DFT results

With r²SCAN+D3(BJ), we obtain for monoclinic Al7SnSe6S2 in Cm (middle impurity pair) a shortest distance between the two Sn atoms of 3.683 Å.